DFT results

Q: What does r2SCAN give for an O atom (neighbours Ga at 1.85 Å (which has 4 O), Ga at 1.86 Å (4 O), Zn at 1.95 Å (3 O); 4.87 Å from the defect) at an O vacancy holding one H (charge 0; as H on metal; the missing O was bonded to 1 In and 3 Zn; nearest metals Zn at 1.8 Å, Zn at 1.9 Å, In at 2.1 Å, Zn at 2.3 Å and Zn at 3.4 Å) in low-density amorphous InGaZnO4 (4.75 g/cm³) (remark: not checked against measurements; a learned potential made the glass; this form is never the stable one in HSE06)?
A: The A_iso(¹⁷O) is -66.6 MHz, the smallest-magnitude principal value of the ¹⁷O hyperfine tensor is -57.4 MHz, the ¹⁷O hyperfine principal value (intermediate in magnitude) is -57.5 MHz and the largest-magnitude ¹⁷O A-tensor principal component is -84.9 MHz.